First-principles data

When Sn on Zr's site in ZrSnF6 [P2/c] is calculated with DD-RSH-CAM, the (0/2-) transition level above the valence band is 3.82 eV and the (0/2-) transition level below the conduction band is 2.75 eV. When an oxygen interstitial in monoclinic ScVO₂(SeO₃)₂ [#14] is calculated with r²SCAN with HSE06 band edges (remark: further charges may be stable), the (0/2-) transition level above the valence band is 2.86 eV and the (0/2-) transition level below the conduction band is 1.10 eV. When a hydrogen interstitial defect in rhombohedral Ba₂SrTeO₆ [#148] is calculated with r²SCAN with HSE06 band edges, the (+/-) transition level above the valence band is 3.96 eV and the (+/-) transition level below the conduction band is 1.32 eV. We ran HSE06 on tellurium replacing iodine in monoclinic Ba₃S₄I₂ [#15] and found that its (+/-) transition level above the valence band is 0.88 eV and its (+/-) transition level below the conduction band is 2.37 eV.